Simulation summary

Zr4NbCN4 (space group Cm), neutral N interstitial, 30-atom cell, from the pure elements | PET-MAD-S 1.6 (machine-learned potential) | ΔE_f: 2.06 eV
In₆N₅As (space group Cm, #8), neutral N vacancy (site 3 of 3), 36-atom cell, from the pure elements | r2SCAN+D4 | ΔE_f: 1.15 eV
PdSe₆Cl₂ (space group P2₁/c, #14), neutral Cl-on-Pd antisite, 36-atom cell, from the pure elements | MS-B86bl (remark: doubtful: it includes the strain energy of another functional's geometry) | ΔE_f: 2.45 eV
Al₂ZnPt₅ (space group Cmmm, #65), neutral Al-on-Zn antisite, 32-atom cell, from the pure elements | PBEsol | ΔE_f: -1.09 eV
Sb2SSeTe (space group P1), neutral Se vacancy (site 1 of 3), 30-atom cell, from the pure elements | MACE-MPA-0+D3(BJ) (machine-learned potential) | ΔE_f: 1.28 eV
Ti₂LaBaO₅ (space group P4/mmm, #123), neutral La self-interstitial, 36-atom cell, from the pure elements | r2SCAN+SOC (remark: doubtful: it includes the strain energy of another functional's geometry) | ΔE_f: 8.11 eV
Zn₈RuMg₃ (space group P3m1, #156), neutral Mg vacancy (next to 4 Mg and 12 Zn), 36-atom cell, from the pure elements | PET-OMAD-S (machine-learned potential) | ΔE_f: 1.33 eV
Ta₅Sb₄ (space group I4/m, #87), neutral Ta vacancy (13-fold site), 27-atom cell, Sb-rich | WC (remark: doubtful: it includes the strain energy of another functional's geometry) | ΔE_f: 1.68 eV
Al₄GaB₃N₈ (space group Cm, #8), neutral N vacancy (site 5 of 8), 48-atom cell, from the pure elements | r2SCAN+D3(BJ)-ATM | ΔE_f: 5.49 eV
Al₃In₅PSb₇ (space group Pm, #6), neutral In vacancy (site 5 of 5), 32-atom cell, from the pure elements | PBEsol (remark: doubtful) | ΔE_f: 1.85 eV
Ti₂MgCaO₆ (space group R3, #146), neutral O vacancy (4-fold site), 40-atom cell, from the pure elements | HSE06 | ΔE_f: 5.80 eV
La2Pt3Zn4In (space group P-4m2), neutral Zn-on-Pt antisite (8-fold site), 30-atom cell, from the pure elements | r2SCAN | ΔE_f: 1.01 eV